Simulation summary

Task: estimate the PBE0-D3(BJ)//ωB97X-D3(BJ) result for the dipolar dissociation (DD) channel e⁻ + NClBr2 → Br⁻ + [NClBr]⁺ + e⁻ (gas phase) (remark: not checked against measurements).
Answer: reaction threshold energy from thermochemistry at 0 K 7.60 eV

Q: What does ωB97M-V/C-PCM//B3LYP-D4 give for hydrolysis of SiF3–OSi(OH)3 (a cluster mimicking SiO2) at the Si–O bond promoted by HF(aq) (3 additional explicit H₂O, etchant at 1 mol L⁻¹, associative reaction path) (remark: this method missed its lab check; in ωB97M-V/SMD it lies below a neighboring minimum, so is no barrier from that side)?
A: The ΔG(separated reactants → TS2) at 25 °C with 2 H transfers in TS2 is 28.9 kJ mol⁻¹ and the free energy of the third activated complex (H transfer) relative to the sum of the individual reactant free energies at 25 °C is 43.9 kJ mol⁻¹.

Q: What does DFT-HSE06 give for an O vacancy near the interface of amorphous Al2O3 on amorphous InGaZnO4 (2.0 Å into the amorphous Al2O3 from interface 1, at a site bonded to 2 Al + 1 In) (remark: one site in one model)?
A: The net spin magnetic moment in charge state 0 is 0.00 Bohr magnetons and the closest Al···In approach across the vacancy at charge state 0 is 2.68 Å.

Task: estimate the HSE06 ΔSCF on r2SCAN+rVV10 geometries result for a Cl atom (in Cl2Ge; bonded to Ge, and to Si of the surface; one of 2 alike) of reacted GeCl4 (split into Cl2Ge (on Si) and 2 × Cl (on Si)) on bare Si(100), with buckled dimers (p(2×2)) (coverage 0.85 per nm²) (remark: its lab check passed, but had no case like this; other products may be lower).
Answer: Cl 2p3/2 core ionization energy (relative to the vacuum level of the surface with no adsorbate, calibrated using one experimental peak) 204.49 eV

Q: What does RPBE on rescaled rev-vdW-DF2 geometries give for Sn in place of one Ni atom 4.4 Å below the Ni-terminated δ-Ni2Si(100) surface (axes b < a < c) (remark: the same calculation in rev-vdW-DF2 missed its lab check on pure metals; the clean slab may be magnetic)?
A: The substitution energy (Sn taken from solid α-Sn, Ni returned to ferromagnetic solid Ni) is 3.04 eV.

Q: What does B2GP-PLYP-D3(BJ)//ωB97X-D3(BJ) give for the gas-phase dissociative ionization e⁻ + Rh(allyl)(CO) → Rh(allyl)⁺ + CO + 2 e⁻ (remark: not checked against measurements)?
A: The reaction threshold energy from thermochemistry at 0 K is 9.24 eV.

Task: estimate the RPBE//rev-vdW-DF2 result for HCOOH adsorbed on Rh(111) precovered with 1.9 (Cp) per nm² (1.57 nm² cell) (remark: the same calculation in rev-vdW-DF2 missed its lab check on clean surfaces; an adsorbed state may be short-lived).
Answer: adsorption energy E_ads (negative = bound) 0.07 eV

Task: estimate the collision theory for hard spheres 5 Å across result for the formation of Nb(SiCl2I)I4 from NbI5 and SiCl2 via gas-phase insertion (remark: not checked against measurements; no saddle was found, and the real rate may be far lower; may be far slower at low pressure; a second search found a slower path, over a saddle).
Answer: log10 rate constant (upper bound, cm3 molecule-1 s-1, 100 °C, high-P limit) -9.6, log10 rate constant (upper bound, cm3 molecule-1 s-1, 200 °C, high-P limit) -9.6, log10 rate constant (upper bound, cm3 molecule-1 s-1, 300 °C, high-P limit) -9.5 and log10 rate constant (upper bound, cm3 molecule-1 s-1, 400 °C, high-P limit) -9.5

Q: What does rev-vdW-DF2//r2SCAN+rVV10 give for the reaction 1/2 O2(g) → O(surface) on initially unpassivated copper (100) surface with oxygen adsorbed to an areal density of 3.9 atoms/nm² (1.01 nm² surface cell) (remark: r2SCAN+rVV10 missed its lab check)?
A: The mean reaction energy between zero coverage and this coverage is -2.05 eV and the interval-averaged reaction energy (coverage from 1.0/nm² to the current coverage) is -2.07 eV.

Q: What does scalar-relativistic r2SCAN give for the isolated neutral Zn–W diatomic system (lowest electronic state identified)?
A: The energy of the next electron configuration found above the lowest at 1.8 Å separation is 0.35 eV and the energy of the next electron configuration found above the lowest at 2 Å separation is 0.84 eV.

Q: What does DD-PBE0 on HSE06 geometries give for a zinc–nitrogen defect pair (ZnGa–NO) in InGaZnO4 [P2/m] (Ga and Zn ordered in rows, charge +3, spin 1/2, on the O site with 1 Ga and 3 In at a mean 2.15 Å, about C1 symmetry, nucleus: O with 1 N at 1.34 Å, 1 Zn at 2.10 Å and 1 In at 2.32 Å, 1.34 Å from the atom with the most spin)?
A: The a_iso(¹⁷O) is -19.0 MHz, the anisotropic ¹⁷O hyperfine coupling constant b (A∥ = a + 2b) is -32.7 MHz, the quadrupolar coupling constant χ of oxygen-17 is -11.5 MHz and the spin density integrated over the atom's Voronoi cell is 0.177 electrons.

Task: estimate the r2SCAN-D4//ωB97X-D3(BJ) result for the unimolecular decomposition of ScCl3(CO)(g) to ScCl2(CO)(g) and Cl(g) (remark: not checked against measurements).
Answer: dissociation energy at 0 K 4.64 eV

Q: What does harmonic transition-state theory on RPBE//rev-vdW-DF2 give for the reaction CH2N* → CH2* + N* on Co(0001)?
A: The log₁₀ of the forward rate constant kf (s⁻¹) at 200 °C is -1.9, the log₁₀ of the forward rate constant kf (s⁻¹) at 300 °C is 0.7, the log₁₀ of the forward rate constant kf (s⁻¹) at 400 °C is 2.6 and the log10 of the reverse rate constant in s⁻¹ at 300 °C, per site at unit coverages is 3.1.

Q: What does scalar-relativistic Hartree-Fock give for the isolated neutral Sb–Pb diatomic system (lowest-lying state found, measured from the free-atom dissociation limit) (remark: not checked against measurements; lacks spin-orbit coupling, which matters here)?
A: The V(r = 2 Å) is 5.618 eV, the V(r = 2.2 Å) is 2.166 eV and the V(r = 2.4 Å) is 0.556 eV.

Q: What does DFT-r2SCAN give for an O atom (bonded to 4 In; 3.59 Å from the defect) at interstitial H (charge +1; as a hydroxyl; nearest metals In at 2.6 Å, In at 2.6 Å, In at 2.7 Å, In at 2.8 Å and In at 2.8 Å) in amorphous indium-zinc oxide (1:1 In:Zn) (remark: not checked against measurements; a learned potential made the glass; includes a lasting rearrangement of the glass; without the cell's charged background, about 0.2 eV higher per unit of positive charge; with the core hole its sign may differ)?
A: The initial-state ΔBE(O 1s) vs. the O mean in the defect-free film is -0.02 eV and the change in the atom's initial-state O 1s binding energy on introducing the defect is 0.14 eV.

Task: estimate the LDA on r2SCAN+rVV10 geometries result for a freestanding anatase (I41/amd) TiO2 (100) slab with 6 cation layers (pristine surface) (remark: not checked against measurements; these methods wrongly put other TiO2 phases below rutile).
Answer: energy relative to bulk rutile (P42/mnm) 294.3 meV per cation and bulk energy of the corresponding polymorph with respect to rutile (P42/mnm) -35.8 meV per cation